H_O (one H on an O site) in amorphous In-Ga-Sn oxide with In:Ga:Sn = 4:1:1, q = +1, d(H–In) = 2.01 Å, 2.15 Å, d<sub>min</sub>(H···O) = 2.81 Å / DFT (r2SCAN) (remark: a learned potential made the glass; this method's wavenumbers just missed their lab check) / highest harmonic wavenumber of H 1046 cm⁻¹ / net Bader charge of H -0.51 e
gas-phase ion-pair formation e⁻ + Ti(NCO)(OMe)3 → Ti(NCO)(OMe)2⁺ + OCH3⁻ + e⁻ / ωB97M-V//ωB97X-D3(BJ) (remark: not checked against measurements) / 0 K thermochemical limit for the reaction 9.76 eV
ruthenium aluminide (space group Pm-3m), Ge occupying the Al site at the (110) glide plane, sheared to the top of the [001] slip barrier, / DFT (r2SCAN) (remark: this method probably overstates the magnetism) / local magnetic moment on Ge in the site adjacent to the fault plane 0.00 μ_B / magnetic moment of Ge far from the fault 0.00 μ_B
Cl substituting for Ti at the coincidence interface of C54 TiSi2(001) with Si-terminated 3C-SiC(111), a single solute atom per 0.59 nm², 3:7 in-plane cell ratio, misoriented by 10.7°, SiC strained 1.6%/1%, shortest axis taken as a and longest as c / DFT (PBEsol) (remark: the same calculation in r2SCAN missed its lab check; an idealized interface, with no sites tried inside the SiC; the two sides sheared, so it depends on the coverage; includes a transfer of charge that parted faces wouldn't have) / effect of solute on work of separation, per solute atom, Rice-Wang (positive = cohesion-enhancing, negative = embrittling), SiC-side fracture surface carrying the solute -3.90 eV